Simulation summary

Q: What does PBEsol give for KInS in P21/m?
A: The volume is 28.8 Å3/atom.